Formula & Symmetry & System & Method & Substitution energy [eV] \\
\hline
YPdZn4 & F-43m & zirconium-on-yttrium substitution, 1 out of 4 & HSE06 & 0.78 \\
anti-ReO3-type sodium nitride & - & carbon-on-nitrogen substitution, 1 out of 8 & MACE-MPA-0 (machine-learned potential) & 2.67 \\